{"formula": "orthorhombic NaLaSiO4", "sg": "Pnma, no. 62", "xc": "r²SCAN with the gap of HSE06, with independent particles", "highest principal long-wave refractive index": 1.77, "energy of the single oscillator that stands for its dispersion [eV]": 11.4}
{"formula": "orthorhombic Ti3Sn7O20", "sg": "Cmmm, no. 65", "xc": "r²SCAN with the gap of HSE06, with independent particles", "highest principal long-wave refractive index": 2.14, "energy of the single oscillator that stands for its dispersion [eV]": 8.5}
{"formula": "rhombohedral Mg3In2S6", "sg": "R3, no. 146", "xc": "r²SCAN+rVV10 with the gap of HSE06, with independent particles", "highest principal long-wave refractive index": 2.14, "energy of the single oscillator that stands for its dispersion [eV]": 6.7}
{"formula": "inverse spinel Zn2SnO4", "sg": "Imma, no. 74", "xc": "r²SCAN with the gap of HSE06, with independent particles", "highest principal long-wave refractive index": 1.94, "energy of the single oscillator that stands for its dispersion [eV]": 9.3}
{"formula": "rhombohedral Ra3Sc4O9", "sg": "R-3m, no. 166", "xc": "r²SCAN with the gap of HSE06, with independent particles", "highest principal long-wave refractive index": 2.07, "energy of the single oscillator that stands for its dispersion [eV]": 9.2}
{"formula": "Ti2Si2O7", "sg": "C2/m", "xc": "r²SCAN with the gap of HSE06, with independent particles", "highest principal long-wave refractive index": 1.87, "energy of the single oscillator that stands for its dispersion [eV]": 9.3}
{"formula": "YAlO3", "sg": "Pnma", "xc": "r²SCAN with the gap of HSE06, with independent particles", "highest principal long-wave refractive index": 1.91, "energy of the single oscillator that stands for its dispersion [eV]": 12.0}
{"formula": "tetragonal AgZn2InTe4", "sg": "I-4, no. 82", "xc": "r²SCAN with the gap of HSE06, with independent particles", "highest principal long-wave refractive index": 2.87, "energy of the single oscillator that stands for its dispersion [eV]": 3.7}
{"formula": "trigonal Sr3ZnTa2O9", "sg": "P-3m1, no. 164", "xc": "r²SCAN with the gap of HSE06, with independent particles", "highest principal long-wave refractive index": 2.00, "energy of the single oscillator that stands for its dispersion [eV]": 9.7}
{"formula": "tetragonal Ba3Lu2O5Te", "sg": "P4/mmm, no. 123", "xc": "r²SCAN with the gap of HSE06, with independent particles", "highest principal long-wave refractive index": 2.19, "energy of the single oscillator that stands for its dispersion [eV]": 7.0}
{"formula": "NaNbO2", "sg": "P63/mmc", "xc": "r²SCAN with the gap of HSE06, with independent particles", "highest principal long-wave refractive index": 2.98, "energy of the single oscillator that stands for its dispersion [eV]": 4.4}
{"formula": "orthorhombic Sr3Zr2O7", "sg": "Cmcm, no. 63", "case": "gap: own", "xc": "r²SCAN, with independent particles", "highest principal long-wave refractive index": 2.03, "energy of the single oscillator that stands for its dispersion [eV]": 8.3}
{"formula": "double perovskite Ca2ScNbO6", "xc": "r²SCAN with the gap of HSE06, with independent particles", "highest principal long-wave refractive index": 2.06, "energy of the single oscillator that stands for its dispersion [eV]": 8.7}
{"formula": "Ba3Sc4O9", "sg": "R-3m", "xc": "r²SCAN with the gap of HSE06, with independent particles", "highest principal long-wave refractive index": 2.05, "energy of the single oscillator that stands for its dispersion [eV]": 9.1}
{"formula": "K6Pb2O5", "sg": "P-1", "xc": "r²SCAN with the gap of HSE06, with independent particles", "highest principal long-wave refractive index": 1.91, "energy of the single oscillator that stands for its dispersion [eV]": 5.9}
{"formula": "tetragonal Ag2ZnGeTe4", "sg": "I-4, no. 82", "xc": "r²SCAN with the gap of HSE06, with independent particles", "highest principal long-wave refractive index": 3.26, "energy of the single oscillator that stands for its dispersion [eV]": 2.5}
{"formula": "α-quartz GeO2", "xc": "r²SCAN with the gap of HSE06, with independent particles", "highest principal long-wave refractive index": 1.66, "energy of the single oscillator that stands for its dispersion [eV]": 11.5}
{"formula": "orthorhombic RuGa2", "sg": "Fddd, no. 70", "xc": "r²SCAN+rVV10 with the gap of HSE06, with independent particles", "highest principal long-wave refractive index": 4.89, "energy of the single oscillator that stands for its dispersion [eV]": 2.7}
{"formula": "SrMg2Sb2", "sg": "P-3m1", "xc": "r²SCAN with the gap of HSE06, with independent particles", "highest principal long-wave refractive index": 2.97, "energy of the single oscillator that stands for its dispersion [eV]": 3.9}
{"formula": "N-Nb2O5", "sg": "C2/m, no. 12", "xc": "r²SCAN with the gap of HSE06, with independent particles", "highest principal long-wave refractive index": 2.17, "energy of the single oscillator that stands for its dispersion [eV]": 7.1}
{"formula": "orthorhombic Na4Sr2TiAs4", "sg": "Cmc2_1, no. 36", "xc": "r²SCAN with the gap of HSE06, with independent particles", "highest principal long-wave refractive index": 2.66, "energy of the single oscillator that stands for its dispersion [eV]": 3.9}
{"formula": "NaGaW2O8", "sg": "P2/c", "xc": "r²SCAN with the gap of HSE06, with independent particles", "highest principal long-wave refractive index": 2.10, "energy of the single oscillator that stands for its dispersion [eV]": 8.4}
{"formula": "trigonal KAlTiO4", "sg": "P31c, no. 159", "xc": "r²SCAN with the gap of HSE06, with independent particles", "highest principal long-wave refractive index": 1.67, "energy of the single oscillator that stands for its dispersion [eV]": 10.1}
{"formula": "3R-GaSe", "xc": "r²SCAN with the gap of HSE06, with independent particles", "highest principal long-wave refractive index": 2.71, "energy of the single oscillator that stands for its dispersion [eV]": 5.6}